Calculated properties

Task: estimate the HSE06 + SOC result for hole-type charge carriers in orthorhombic ZnP (zinc phosphide) (#61).
Answer: Seebeck coefficient α for a doping density of 1e+18/cm³ at 900 K 595 μV K⁻¹, Seebeck coefficient α for a doping density of 1e+19/cm³ at 900 K 398 μV K⁻¹, Seebeck coefficient α for a doping density of 1e+20/cm³ at 900 K 208 μV K⁻¹ and Seebeck coefficient α for a doping density of 1e+21/cm³ at 900 K 73 μV K⁻¹

Q: What does r2SCAN + SOC give for holes in CdPo (F-43m) (remark: The undoped crystal's own electrons and holes change the coefficient by 10 μV/K or more up to 10¹⁹ per cm³ at 300 K, up to 10¹⁹ at 600 K and up to 10²⁰ at 900 K, and the second set's often at heavier doping and lower temperature too. Those values, of which some even have their sign reversed, hang on the gap, and on giving electrons and holes the same relaxation time. r2SCAN can close a real gap. HSE06 gives these bands no gap)?
A: The Seebeck coefficient α for a doping density of 1e+18/cm³ at 900 K is -39 μV K⁻¹, the Seebeck coefficient α for a doping density of 1e+19/cm³ at 900 K is 1 μV K⁻¹, the Seebeck coefficient α for a doping density of 1e+20/cm³ at 900 K is 158 μV K⁻¹ and the Seebeck coefficient α for a doping density of 1e+21/cm³ at 900 K is 71 μV K⁻¹.

Q: What does r2SCAN + SOC give for conduction electrons in tetragonal Ba3Ga2O6 (barium gallium oxide) (#139)?
A: The Seebeck coefficient α for a doping density of 1e+18/cm³ at 900 K is -546 μV K⁻¹, the Seebeck coefficient α for a doping density of 1e+19/cm³ at 900 K is -349 μV K⁻¹ and the Seebeck coefficient α for a doping density of 1e+20/cm³ at 900 K is -164 μV K⁻¹.

Task: estimate the HSE06 result for electrons in TbMoO4Cl (C2/m).
Answer: Seebeck coefficient α for a doping density of 1e+18/cm³ at 900 K -677 μV K⁻¹, Seebeck coefficient α for a doping density of 1e+19/cm³ at 900 K -478 μV K⁻¹, Seebeck coefficient α for a doping density of 1e+20/cm³ at 900 K -283 μV K⁻¹ and Seebeck coefficient α for a doping density of 1e+21/cm³ at 900 K -111 μV K⁻¹

Task: estimate the r2SCAN + SOC result for electrons in Mg2HgZnS4 (I-42m).
Answer: Seebeck coefficient α for a doping density of 1e+18/cm³ at 900 K -454 μV K⁻¹, Seebeck coefficient α for a doping density of 1e+19/cm³ at 900 K -261 μV K⁻¹ and Seebeck coefficient α for a doping density of 1e+20/cm³ at 900 K -103 μV K⁻¹

Q: What does r2SCAN + SOC give for hole-type charge carriers in trigonal Mg3Ta6O11 (magnesium tantalum oxide) (#164) (remark: The undoped crystal's own electrons and holes change the coefficient by 10 μV/K or more up to 10¹⁹ per cm³ at 600 K and up to 10²⁰ at 900 K, and the second set's often at heavier doping and lower temperature too. Those values, of which some even have their sign reversed, hang on the gap, and on giving electrons and holes the same relaxation time. r2SCAN usually makes a gap too narrow. HSE06 gives these bands a gap of 1.17 eV)?
A: The Seebeck coefficient α for a doping density of 1e+18/cm³ at 900 K is -71 μV K⁻¹, the Seebeck coefficient α for a doping density of 1e+19/cm³ at 900 K is 13 μV K⁻¹, the Seebeck coefficient α for a doping density of 1e+20/cm³ at 900 K is 276 μV K⁻¹ and the Seebeck coefficient α for a doping density of 1e+21/cm³ at 900 K is 149 μV K⁻¹.

Task: estimate the HSE06 + SOC result for electrons in ZnBeS2 (Pmn21).
Answer: Seebeck coefficient α for a doping density of 1e+18/cm³ at 900 K -589 μV K⁻¹, Seebeck coefficient α for a doping density of 1e+19/cm³ at 900 K -394 μV K⁻¹, Seebeck coefficient α for a doping density of 1e+20/cm³ at 900 K -215 μV K⁻¹ and Seebeck coefficient α for a doping density of 1e+21/cm³ at 900 K -82 μV K⁻¹

Q: What does r2SCAN + SOC give for conduction electrons in rhombohedral ordered Mg0.5Hg0.5Te (#160) (remark: The undoped crystal's own electrons and holes change the coefficient by 10 μV/K or more up to 10¹⁸ per cm³ at 900 K, and the second set's often at heavier doping and lower temperature too. Those values hang on the gap, and on giving electrons and holes the same relaxation time. r2SCAN usually makes a gap too narrow. HSE06 gives these bands a gap of 0.74 eV)?
A: The Seebeck coefficient α for a doping density of 1e+18/cm³ at 900 K is -220 μV K⁻¹ and the Seebeck coefficient α for a doping density of 1e+19/cm³ at 900 K is -148 μV K⁻¹.

Q: What does r2SCAN + SOC give for holes in InGa3N4 (P-43m)?
A: The Seebeck coefficient α for a doping density of 1e+18/cm³ at 900 K is 794 μV K⁻¹, the Seebeck coefficient α for a doping density of 1e+19/cm³ at 900 K is 598 μV K⁻¹, the Seebeck coefficient α for a doping density of 1e+20/cm³ at 900 K is 400 μV K⁻¹ and the Seebeck coefficient α for a doping density of 1e+21/cm³ at 900 K is 207 μV K⁻¹.

Q: What does HSE06 give for hole-type charge carriers in NaCl-type praseodymium mononitride?
A: The Seebeck coefficient α for a doping density of 1e+18/cm³ at 900 K is -39 μV K⁻¹, the Seebeck coefficient α for a doping density of 1e+19/cm³ at 900 K is 328 μV K⁻¹, the Seebeck coefficient α for a doping density of 1e+20/cm³ at 900 K is 356 μV K⁻¹ and the Seebeck coefficient α for a doping density of 1e+21/cm³ at 900 K is 183 μV K⁻¹.

Task: estimate the HSE06 + SOC result for hole-type charge carriers in monoclinic Ba4O3F2 (#12) (remark: The holes are so heavy that they may hop rather than move in bands, which the calculation assumes).
Answer: Seebeck coefficient α for a doping density of 1e+18/cm³ at 900 K 789 μV K⁻¹, Seebeck coefficient α for a doping density of 1e+19/cm³ at 900 K 591 μV K⁻¹, Seebeck coefficient α for a doping density of 1e+20/cm³ at 900 K 392 μV K⁻¹ and Seebeck coefficient α for a doping density of 1e+21/cm³ at 900 K 192 μV K⁻¹

Task: estimate the HSE06 + SOC result for electrons in diaspore (AlO(OH)) (Pnma).
Answer: Seebeck coefficient α for a doping density of 1e+18/cm³ at 900 K -519 μV K⁻¹, Seebeck coefficient α for a doping density of 1e+19/cm³ at 900 K -323 μV K⁻¹ and Seebeck coefficient α for a doping density of 1e+20/cm³ at 900 K -144 μV K⁻¹

Task: estimate the HSE06 + SOC result for conduction electrons in monoclinic BaAg2SiSe2S2 (#5).
Answer: Seebeck coefficient α for a doping density of 1e+18/cm³ at 900 K -490 μV K⁻¹, Seebeck coefficient α for a doping density of 1e+19/cm³ at 900 K -298 μV K⁻¹ and Seebeck coefficient α for a doping density of 1e+20/cm³ at 900 K -146 μV K⁻¹

Task: estimate the HSE06 + SOC result for conduction electrons in tetragonal RbNaS (rubidium sodium sulfide) (#129).
Answer: Seebeck coefficient α for a doping density of 1e+18/cm³ at 900 K -481 μV K⁻¹, Seebeck coefficient α for a doping density of 1e+19/cm³ at 900 K -286 μV K⁻¹ and Seebeck coefficient α for a doping density of 1e+20/cm³ at 900 K -116 μV K⁻¹

Task: estimate the r2SCAN + SOC result for conduction electrons in monoclinic pertechnetyl fluoride (TcO3F) (#14).
Answer: Seebeck coefficient α for a doping density of 1e+18/cm³ at 900 K -816 μV K⁻¹, Seebeck coefficient α for a doping density of 1e+19/cm³ at 900 K -617 μV K⁻¹, Seebeck coefficient α for a doping density of 1e+20/cm³ at 900 K -419 μV K⁻¹ and Seebeck coefficient α for a doping density of 1e+21/cm³ at 900 K -221 μV K⁻¹

Task: estimate the HSE06 + SOC result for hole-type charge carriers in triclinic AgC3N2H6S (#2).
Answer: Seebeck coefficient α for a doping density of 1e+18/cm³ at 900 K 808 μV K⁻¹, Seebeck coefficient α for a doping density of 1e+19/cm³ at 900 K 610 μV K⁻¹, Seebeck coefficient α for a doping density of 1e+20/cm³ at 900 K 411 μV K⁻¹ and Seebeck coefficient α for a doping density of 1e+21/cm³ at 900 K 212 μV K⁻¹